Task: estimate the rev-vdW-DF2 result for Si2GeO6 (C2) (remark: doubtful).
Answer: reciprocal of the direction-averaged inverse hole effective mass 3.340 m0

Q: What does rSCAN give for Ge3Sn3N8 (R-3m) (-1% biaxial strain in the (11-20) plane)?
A: The reciprocal of the direction-averaged inverse hole effective mass is 0.695 m0.

Task: estimate the LDA result for ordered Mg0.6Zn0.4O (R-3m) (P = 2 GPa).
Answer: reciprocal of the direction-averaged inverse hole effective mass 1.159 m0

Q: What does GGA-PBEsol give for Rb4GaVF12 (P-3m1) (ε = +3% along [0001], all other strain components zero) (remark: doubtful)?
A: The reciprocal of the direction-averaged inverse hole effective mass is 6.449 m0.

Q: What does r²SCAN give for Au2ClBr (P3m1) (remark: doubtful: the gap is so narrow that the bands may be inverted)?
A: The reciprocal of the direction-averaged inverse hole effective mass is 1.349 m0.

Q: What does GGA-PBE give for Ga4Al2P3As3 (P-4m2)?
A: The reciprocal of the direction-averaged inverse hole effective mass is 0.179 m0.

Task: estimate the GGA-PBEsol result for HfSnS4 (Pmmn).
Answer: reciprocal of the direction-averaged inverse hole effective mass 0.784 m0

When SiC (P63mc) is measured, the hole mass is 1 m_e (4H, density-of-states).
Task: estimate the GLLB-SC result for 4H-SiC (P63mc).
Answer: reciprocal of the direction-averaged inverse hole effective mass 0.635 m0

Q: What does GGA-PBEsol give for ordered AlAs0.5Sb0.5 (P3m1)?
A: The reciprocal of the direction-averaged inverse hole effective mass is 0.233 m0, the G_VRH is 32.63 GPa, the VRH Young's modulus is 83.10 GPa, the elastic constant C11 is 107.9 GPa and the elastic constant C12 is 41.12 GPa.

Q: What does GGA-PBEsol give for a two-dimensional (2D) nanosheet of SnBi2Te4?
A: The reciprocal of the direction-averaged inverse hole effective mass is 0.187 m0 and the mean 2D Young's modulus is 71.60 N/m.

Task: estimate the GGA-PBE result for SrPbZrTiO6 (Pm) (remark: doubtful).
Answer: reciprocal of the direction-averaged inverse hole effective mass 1.742 m0

Task: estimate the LDA result for ordered SnSr0.5Ca0.5Hf2O6 (I4/mmm).
Answer: reciprocal of the direction-averaged inverse hole effective mass 1.109 m0

Q: What does optB88-vdW give for monoclinic Sr2ZnWO6 (+1.5% [010] uniaxial strain) (remark: doubtful)?
A: The reciprocal of the direction-averaged inverse hole effective mass is 0.758 m0.

Task: estimate the optB86b-vdW result for GaB3N2P2 (Pmm2) (P = 4 GPa).
Answer: reciprocal of the direction-averaged inverse hole effective mass 0.342 m0

Q: What does PBEsol+D3 give for AlBN2 (P-4m2) (remark: doubtful)?
A: The reciprocal of the direction-averaged inverse hole effective mass is 0.720 m0.

Task: estimate the r²SCAN result for a two-dimensional (2D) nanosheet of ordered Hf0.5Zr0.5NBr (+6% in-plane uniaxial strain perpendicular to the shortest lattice vector).
Answer: reciprocal of the direction-averaged inverse hole effective mass 1.574 m0

Task: estimate the GGA-PBE result for ordered Cd0.5Zn0.5Te (P3m1).
Answer: reciprocal of the direction-averaged inverse hole effective mass 0.180 m0

Q: What does GGA-PBE give for SrPbSc4O8 (Amm2)?
A: The reciprocal of the direction-averaged inverse hole effective mass is 1.735 m0.

Task: estimate the LDA result for AlGaB2N4 (Amm2) (+1% uniaxial strain along [001]).
Answer: reciprocal of the direction-averaged inverse hole effective mass 0.629 m0

Task: estimate the LDA result for ZrSn4S8Se2 (P3m1) (+1.5% (0001) biaxial strain).
Answer: reciprocal of the direction-averaged inverse hole effective mass 0.554 m0

Task: estimate the WC result for ordered Cd0.4Zn0.6S (R3m) (-2% (11-20) biaxial strain).
Answer: reciprocal of the direction-averaged inverse hole effective mass 0.438 m0, energy difference ΔE with respect to the unstrained lattice 5.729 meV atom⁻¹ and average in-plane stress (tensile positive) -2.031 GPa

Q: What does GGA-PBE give for ordered Ba0.5Ca0.5TiO3 (P4/mmm) (remark: doubtful)?
A: The reciprocal of the direction-averaged inverse hole effective mass is 1.218 m0.

Task: estimate the r²SCAN result for LiBiO2 (R-3m).
Answer: reciprocal of the direction-averaged inverse hole effective mass 1.181 m0

Task: estimate the GGA-PBE result for NaLi2Bi3S6 (C2/m) (+1.5% (010) biaxial strain) (remark: doubtful).
Answer: reciprocal of the direction-averaged inverse hole effective mass 1.056 m0

Q: What does GGA-PBEsol give for Hf3Si3N8 (Imm2)?
A: The reciprocal of the direction-averaged inverse hole effective mass is 1.904 m0.

Task: estimate the GGA-PBE result for Ba2ZrTiO6 (Amm2) (remark: doubtful).
Answer: reciprocal of the direction-averaged inverse hole effective mass 1.354 m0

Task: estimate the GGA-PBE result for In2Ge2O5 (P-3m1).
Answer: reciprocal of the direction-averaged inverse hole effective mass 1.195 m0

Task: estimate the GLLB-SC result for Ca3Ga2N4 (C2/c).
Answer: reciprocal of the direction-averaged inverse hole effective mass 0.715 m0

Q: What does revPBE give for K5PS4Cl2 (Amm2) (remark: doubtful)?
A: The reciprocal of the direction-averaged inverse hole effective mass is 2.632 m0.

Q: What does GGA-PBEsol give for Mg2Cd4SeTe5 (Pmm2)?
A: The reciprocal of the direction-averaged inverse hole effective mass is 0.237 m0, the G_VRH is 13.29 GPa, the VRH Young's modulus is 35.99 GPa, the isotropic Poisson ratio (VRH) is 0.355 and the longitudinal wave velocity of the polycrystalline aggregate is 3.395 km/s.

Task: estimate the LDA result for ordered KO3Br0.5Cl0.5 (R3m).
Answer: reciprocal of the direction-averaged inverse hole effective mass 2.052 m0

Q: What does revPBE give for ordered Ga0.5Al1.5BAs3 (Cm) (-1.5% (001) biaxial strain)?
A: The reciprocal of the direction-averaged inverse hole effective mass is 0.230 m0.